Crystal & Symmetry & Method & Result \\
\hline
Sc2IBr2 & C2/m & r²SCAN+rVV10 shifted to the HSE06 gap & calculated absorption edge offset above Eg 0.22 eV; absorption threshold for vertical transitions at α = 10 μm⁻¹ 1.50 eV; direct absorption coefficient at 589 nm 18 per μm; ideal PCE at 0.5 μm absorber thickness (direct transitions only) 24.8 % \\
Sr2Au2Bi & Immm & r²SCAN+rVV10 & ε1 at 633 nm 2.4; optical dielectric constant (imaginary part, 633 nm) 19 \\
CeAl2AmO6 & Imm2 & r²SCAN+U & magnetization 0.77 T; degree of spin polarisation at the Fermi energy 100 % \\
C26H32N4O8Zn & P-1 & r²SCAN+rVV10 & shear modulus μ 8.0 GPa; Young's modulus 21.0 GPa; lateral contraction ratio ν 0.31; mass per unit volume 1.61 g/cc; incompressibility K 15.8 GPa; Ranganathan–Ostoja-Starzewski anisotropy index 7.4 \\
MnInAlSe4 & I-4 & r²SCAN+rVV10 & hole effective mass in the ab plane 2.9 m_0; effective hole mass along the crystallographic c axis 2.4 m_0 \\
NaYHgCl6 & P-31c & r²SCAN+rVV10 & formation energy -1.94 eV per atom \\
CsLuP2O7 & P21/c & r2SCAN & formation energy -2.91 eV per atom \\
YPt4ZnAl2 & R-3m & r2SCAN & elastic constant C11 260 GPa; elastic constant C12 132 GPa; elastic constant C13 106 GPa; elastic constant C33 167 GPa; elastic constant C44 60.9 GPa; elastic constant C14 -9.2 GPa \\
CaCu4Au & F-43m & r2SCAN & plasma energy 5.39 eV; RMS Fermi velocity 6.08 ×10⁵ m/s; ρ0 × λ 12.1 ×10⁻¹⁶ Ω m² \\
LaPdIn4 & Cmcm & r2SCAN & interband ε2 at 3 eV 13; interband ε2 at 5 eV 6.3 \\
TlLaP2Se6 & P21/c & r²SCAN+rVV10 & valence-band separation Ev1 − Ev2 0.00 eV \\
ZrNbGaC & P-6m2 & r2SCAN & shear modulus μ 99.1 GPa; Young's modulus 247 GPa; lateral contraction ratio ν 0.25; mass per unit volume 7.09 g/cc; incompressibility K 163 GPa; Ranganathan–Ostoja-Starzewski anisotropy index 0.12 \\
Ac2H2SeS & P-3m1 & HSE06 & calculated smallest direct band-gap energy Eg,dir 3.38 eV; calculated Eg^SOC 3.23 eV; calculated Eg^dir (with SOC) 3.34 eV \\
SrMg2Ag3 & Cmcm & r2SCAN & Mg quadrupolar coupling magnitude 3.41 MHz; Mg NQR frequency ν_NQR (highest line) 0.997 MHz \\
Ba3Au3As2 & Cmcm & r²SCAN+rVV10 & minimum Au–As interatomic distance 2.56 angstrom; minimum Ba–Au interatomic distance 3.34 angstrom; minimum Ba–As interatomic distance 3.38 angstrom \\
Sc2InTe4 & Cmcm & HSE06 & calculated energy gap 0.00 eV \\